First-principles data

crystal  theory  remark  result
β-Al0.75In0.25GaO3–β-Al0.25Ga1.75O3 heterointerface on a (010) β-Ga2O3 substrate  a dielectric-dependent hybrid with spin–orbit coupling  this method failed a lab check: barrier for holes  hole barrier from the first layer into the second -0.046 eV
LaScO3–Sr0.5Pb0.5TiO3 heterointerface on a (001) GdScO3 substrate  a dielectric-dependent hybrid with spin–orbit coupling  -  hole barrier from the first layer into the second -0.893 eV; computed first layer's gap 6.209 eV; computed second layer's gap 2.601 eV
In0.6875Ga0.3125As/MgSe on InP(110)  HSE06 with spin–orbit coupling  -  hole barrier from the first layer into the second 1.929 eV; computed first layer's gap 0.500 eV; computed second layer's gap 3.533 eV
Ge–Al0.875Ga0.125As heterointerface on a (110) Ge substrate  HSE06 with spin–orbit coupling  -  hole barrier from the first layer into the second 1.167 eV; computed first layer's gap 0.716 eV; computed second layer's gap 1.959 eV
SrHf0.75Ti0.25O3–BaZrO3 heterointerface on a (001) LaInO3 substrate  a dielectric-dependent hybrid with spin–orbit coupling  -  hole barrier from the first layer into the second 0.137 eV; computed first layer's gap 4.733 eV; computed second layer's gap 5.265 eV
In0.125Ga0.875N–Al0.125Ga0.875N heterointerface on a (10−10) GaN substrate  HSE06 with spin–orbit coupling  this method failed a lab check: barrier for holes  hole barrier from the first layer into the second 0.228 eV
MgS–GaAs heterointerface on a (110) Hg0.3125Mg0.6875S substrate  HSE06 with spin–orbit coupling  -  hole barrier from the first layer into the second -2.617 eV; computed first layer's gap 4.364 eV; computed second layer's gap 1.055 eV
AlP–ZnS0.9375Se0.0625 heterointerface on a (110) AlP substrate  HSE06 with spin–orbit coupling  -  hole barrier from the first layer into the second 0.552 eV; computed first layer's gap 2.250 eV; computed second layer's gap 3.113 eV
CaSnO3–Ba0.5Pb0.5TiO3 heterointerface on a (001) GdScO3 substrate  a dielectric-dependent hybrid with spin–orbit coupling  -  hole barrier from the first layer into the second -1.711 eV; computed first layer's gap 4.954 eV; computed second layer's gap 2.549 eV
K0.5Na0.5Nb0.25Sb0.75O3–K0.5Na0.5TaO3 heterointerface on a (001) K0.5Na0.5Nb0.25Sb0.75O3 substrate  a dielectric-dependent hybrid with spin–orbit coupling  -  hole barrier from the first layer into the second -0.368 eV; computed first layer's gap 3.968 eV; computed second layer's gap 4.002 eV
KNbO3–CaHf0.5Ti0.5O3 heterointerface on a (001) NdScO3 substrate  a dielectric-dependent hybrid with spin–orbit coupling  -  hole barrier from the first layer into the second 0.309 eV; computed first layer's gap 2.856 eV; computed second layer's gap 4.736 eV
β-Al1.5Ga0.5O3/β-AlGaO3 on β-AlGaO3(−201)  a dielectric-dependent hybrid with spin–orbit coupling  this method failed a lab check: barrier for holes  hole barrier from the first layer into the second -0.203 eV
PbZr0.5Ti0.5O3–PbHf0.75Sn0.25O3 heterointerface on a (001) PbZr0.75Ti0.25O3 substrate  a dielectric-dependent hybrid with spin–orbit coupling  -  hole barrier from the first layer into the second 0.131 eV; computed first layer's gap 3.165 eV; computed second layer's gap 3.633 eV
In0.125Ga0.875N–Al0.4375Ga0.5625N heterointerface on a (0001) GaN substrate  HSE06 with spin–orbit coupling  this method failed a lab check: barrier for holes  hole barrier from the first layer into the second 0.415 eV
BiGaO3–KTaO3 heterointerface on a (001) BiGaO3 substrate  a dielectric-dependent hybrid with spin–orbit coupling  -  hole barrier from the first layer into the second 0.981 eV; computed first layer's gap 3.294 eV; computed second layer's gap 3.871 eV
β-Al0.75Ga1.25O3–β-Ga2O3 heterointerface on a (010) β-AlGaO3 substrate  a dielectric-dependent hybrid with spin–orbit coupling  this method failed a lab check: barrier for holes  hole barrier from the first layer into the second 0.010 eV
SrHf0.75Sn0.25O3–SrZr0.75Sn0.25O3 heterointerface on a (001) SrHf0.75Sn0.25O3 substrate  a dielectric-dependent hybrid with spin–orbit coupling  -  hole barrier from the first layer into the second -0.035 eV; computed first layer's gap 6.666 eV; computed second layer's gap 6.285 eV
BaTi0.5Ge0.5O3–La0.5Bi0.5Al0.5In0.5O3 heterointerface on a (001) LSAT substrate  a dielectric-dependent hybrid with spin–orbit coupling  -  hole barrier from the first layer into the second -0.823 eV; computed first layer's gap 4.507 eV; computed second layer's gap 3.975 eV
PbHf0.75Ge0.25O3/PbHfO3 on PbHfO3(001)  a dielectric-dependent hybrid with spin–orbit coupling  -  hole barrier from the first layer into the second -0.128 eV; computed first layer's gap 3.390 eV; computed second layer's gap 3.484 eV
GaN–Al0.1875Ga0.8125N heterointerface on a (0001) AlN substrate  HSE06 with spin–orbit coupling  this method failed a lab check: barrier for holes  hole barrier from the first layer into the second 0.148 eV
CaHf0.25Sn0.75O3–SrSn0.5Ti0.5O3 heterointerface on a (001) CaHf0.25Sn0.75O3 substrate  a dielectric-dependent hybrid with spin–orbit coupling  -  hole barrier from the first layer into the second -0.413 eV; computed first layer's gap 5.684 eV; computed second layer's gap 5.215 eV
Ge–Al0.625Ga0.375As0.6875P0.3125 heterointerface on a (110) Ge substrate  HSE06 with spin–orbit coupling  -  hole barrier from the first layer into the second 1.089 eV; computed first layer's gap 0.716 eV; computed second layer's gap 1.968 eV
K0.5Na0.5NbO3–Sr0.5Pb0.5SnO3 heterointerface on a (001) K0.5Na0.5NbO3 substrate  a dielectric-dependent hybrid with spin–orbit coupling  -  hole barrier from the first layer into the second -0.542 eV; computed first layer's gap 3.067 eV; computed second layer's gap 3.401 eV
La0.5Bi0.5InO3/Ba0.5Sr0.5Sn0.25Ti0.75O3 on PrScO3(001)  a dielectric-dependent hybrid with spin–orbit coupling  -  hole barrier from the first layer into the second 0.581 eV; computed first layer's gap 4.017 eV; computed second layer's gap 3.510 eV